compound; space group; case; theory; remark; result
ordered Sn0.5Ge0.5O; P4/nmm, no. 129; -1% uniaxial strain parallel to [100]; rev-vdW-DF2; -; mean atomic volume 16.9 Å^3/atom
Si5CGe4; R3m, no. 160; -; PBEsol; without LO-TO splitting; highest-frequency Γ mode without LO–TO splitting 733 cm⁻¹
VHfTi2Ge2; P-4m2, no. 115; -; TPSS; -; theoretical electronic band gap 0.00 eV
ordered Nb0.5Ta0.5Mo2; Cmmm, no. 65; [100]–[001] shear strain: +4.5%; PET-OMat-S (machine-learned potential); -; "strain-induced change in total energy 12.62 meV per atom; shear stress component 5.462 GPa"